bare α-Al2O3 (0001) substrate, C atom (in C3H9OSi; bonded to 3 H and O) of reacted SiMe3(OMe) (split into C3H9OSi (on Al and O) and CH3 (on Al)), at a coverage of 0.73/nm² / PBEsol ΔSCF on r²SCAN+rVV10 geometries (remark: not checked against measurements; other products may be lower) / core-level C 1s binding-energy shift (relative to C bonded to 3 H and O in gaseous SiMe3(OMe)) 0.06 eV
Si(100)-(2×1), with one H on each dimer atom, C atom (in CO; bonded to O, and to 2 Si of the surface) of reacted CO (inserted into a surface Si-Si bond), coverage 0.85 per nm² / PBEsol ΔSCF on r²SCAN+rVV10 geometries (remark: not checked against measurements; other products may be lower; less sure, as electrons probably drifted into a level that the hole pulls down) / C 1s core-level shift (CLS) from the line of C bound to O in gas-phase CO -6.12 eV
amorphous SiO2 with a surface OH density of 4.1 nm⁻², C atom (in C2H5S; bonded to 3 H and C) of the adsorbed product of the step OH* + EtSH → SEt* + H2O, at a coverage of 0.69/nm² / PBEsol ΔSCF on r²SCAN+rVV10 geometries (remark: not checked against measurements; one small patch, and a learned potential made the glass; the surface is metastable, as it has a lower form; the product may have lower forms) / C 1s core-level shift vs. C bonded to 3 H and C in gaseous EtSH -0.57 eV
Ir(111) with a quarter monolayer of O adsorbed at fcc hollows in a (2×2) pattern, C atom (bonded to 3 H and C; one of 2 alike) of intact adsorbed iPrOH, at a coverage of 0.98/nm² / RPBE ΔSCF on r²SCAN+rVV10 geometries (remark: not checked against measurements; the hole is probably overscreened in this small cell) / core-level C 1s binding-energy shift (relative to C bonded to 3 H and C in gaseous iPrOH, after adding the adsorbate-free surface's work function) -0.27 eV
clean Cu(111) surface, C atom (in C4H13AlN; bonded to 3 H and N; one of 2 alike) of reacted AlH3(NEtMe2) (split into C4H13AlN (on Cu) and H (on Cu)), at a coverage of 1.14/nm² / PBEsol ΔSCF on r²SCAN+rVV10 geometries (remark: not checked against measurements; other products may be lower; the hole is probably overscreened in this small cell) / core-level C 1s binding-energy shift (relative to C bonded to 3 H and N in gaseous AlH3(NEtMe2), after adding the adsorbate-free surface's work function) -0.50 eV
clean Mo(110) surface, C atom (in C4H4S; bonded to H and 2 C, and to Mo of the surface; C-C 1.43 Å, C-surface Mo 2.59 Å) of reacted thiophene (rearranged), at a coverage of 0.89/nm² / RPBE ΔSCF on r²SCAN+rVV10 geometries (remark: not checked against measurements; other products may be lower) / core-level C 1s binding-energy shift (relative to C bonded to H and 2 C in gaseous thiophene, after adding the adsorbate-free surface's work function) -1.37 eV
bare monoclinic-phase HfO2 (-111) substrate, C atom (in C3H8N; bonded to 3 H and N) of the adsorbed product of the step Hf(NEtMe)4 → Hf(NEtMe)3* + NEtMe*, at a coverage of 0.76/nm² / HSE06 ΔSCF on r²SCAN+rVV10 geometries (remark: not checked against measurements; the product may have lower forms) / C 1s core-electron binding energy (CEBE) relative to that of C with 3 H and one N as bonded neighbors in the free TEMAH molecule -0.66 eV
0.25 ML O(hcp)/Ru(0001)-(2×2), C atom (bonded to 2 H, N and C) of intact adsorbed BuNH2, at a coverage of 0.99/nm² / RPBE ΔSCF on r²SCAN+rVV10 geometries (remark: not checked against measurements) / core-level C 1s binding-energy shift (relative to C bonded to 2 H, N and C in gaseous BuNH2, after adding the adsorbate-free surface's work function) -0.54 eV